Calculated properties

Compound & Space group & Method & Voigt–Reuss–Hill shear modulus [GPa] & Aggregate Young's modulus Y (VRH) [GPa] & Elastic stiffness coefficient c11 [GPa] & Elastic stiffness coefficient c12 [GPa] & Elastic stiffness coefficient c13 [GPa] & Elastic stiffness coefficient c33 [GPa] \\
\hline
Ta2ZrN3 & P-6 & PET-OMat-S (machine-learned potential) & 161.4 & 403.4 & 456.3 & 185.3 & 142.0 & 575.4 \\
C3 Nb2 Ta1 & P6̄m2, no. 187 & PET-OMAD-S (machine-learned potential) & 116.9 & 305.6 & 429.0 & 148.5 & 159.9 & 609.3 \\
Cu1 O2 Zn1 & P3m1, no. 156 & SevenNet-0 (machine-learned potential) & 22.69 & 64.12 & 160.7 & 123.3 & 96.67 & 157.9 \\
ordered InP₀.₈₇₅As₀.₁₂₅ & R3, no. 146 & MACE-MPA-0 (machine-learned potential) & 25.88 & 67.10 & 87.40 & 35.98 & 39.65 & 88.52 \\